DFT results

Compound & Symmetry & System & Method & Remark & Result \\
\hline
AlN(10-10) passivated with one NH2 group on every outermost Al and one H atom on every outermost N & - & band of the Mo-N stretch of NH bonded to Al and Mo (mixed with the Al-N stretch of NH bonded to Al and Mo; bend of NH bonded to Al and Mo; one mode per cell) at the reacting site after the step N-H* + MoO2Cl2 → N-MoO2Cl* + HCl, A_cell = 0.9 nm² & rev-vdW-DF2 & the product may have lower forms & average bond length for the stretching mode 1.942 Å \\
α-Al2O3 & R-3c & H-N pair (H_i–N_O), charge state 0, C1 symmetry & PBEsol at r²SCAN's lattice & - & H···O distance from the defect H atom to the nearest acceptor it points toward 1.845 Å; N-H bond distance at the defect site 1.038 Å \\
unsupported (-111) nanosheet comprising 3 cationic layers of m-Hf0.5Zr0.5O2 (P21/c) & - & interleaved Hf and Zr planes, each face modified by 4 replacement(s) of one O with 2 F per 44 Å² cell & r²SCAN+rVV10 & not checked against measurements & E_surf (mean of both faces, relative to the crystal and free HF and H2O at 0 K) -1.12 J/m²; energy with respect to the bulk monoclinic (P21/c) phase and isolated HF and H2O molecules at 0 K -511.9 meV per cation; reaction energy ΔEr of the pristine film with HF, releasing H2O, per O replaced by 2 F (negative if favourable) -1.747 eV; absolute electrostatic potential energy difference between the vacuum regions on either side of the slab 0.02 eV; ionisation energy change ΔIE from the bare film (bulk band-edge reference, two-face average) 2.56 eV \\
second transition state in the aqueous cleavage of the Ti-N bond of Ti(OH)3-NHTi(OH)3 (a cluster model of the oxidised surface of a nitride of Ti) by HF2⁻ with NH4⁺ & - & 3 further explicit waters, etchant at 1 mol/L, its parts already together, a path on which the metal first binds the new group; at this point: Ti-F forms & B3LYP-D4/C-PCM & - & length of the Ti–N bond to the leaving group 2.117 Å; magnitude of the unstable-mode frequency 83 cm-1; interatomic distance r(Ti-F) for the developing bond 3.091 Å; angle between the forming bond and the leaving-group bond 67 deg \\
amorphous In-Ga-Zn-O (In:Ga:Zn = 3:1:1) & - & O atom (bonded to 2 In and 1 Ga at 1.88 to 2.19 Å), non-defective cell, melt-quench realization 3 & r2SCAN & such values missed their lab check; a learned potential made the glass; the sign means little, as η is near 1 & NQCC C_Q for ¹⁷O -3.15 MHz; η (EFG) 0.91 \\
platinum vacancy in free-standing single-layer 1T-PtSe2 & - & - & HSE06 & an unsure charge correction; such values missed their lab check & ε(-1/-2) − Ev 2.36 eV; Ec − ε(-1/-2) -0.38 eV; (-1/-2) transition level referenced to vacuum -3.77 eV \\
CH on the (110) surface of molybdenum precovered with 6.2 oxygen atoms per nm² & - & lateral cell area: 1.12 nm² & optB88-vdW//rev-vdW-DF2 & the same calculation in rev-vdW-DF2 missed its lab check on clean surfaces & E_f (vs. CH4(g), H2(g)) 0.60 eV; coverage-induced change in adsorption energy from the clean surface (positive if weaker) 0.40 eV \\
SiH3OC(CH3)(CHC(CH3)(O)) on the Co/Si termination of CoSi2(110) & - & - & rev-vdW-DF2 & this method missed its lab check on binding energies; a lower, chelated state may have been missed; some starts fell apart, so it may be short-lived & harmonic Gibbs free energy of adsorption at 10 Pa and 200 °C -0.34 eV; harmonic Gibbs free energy of adsorption at 10 Pa and 300 °C -0.03 eV; harmonic Gibbs free energy of adsorption at 10 Pa and 400 °C 0.27 eV \\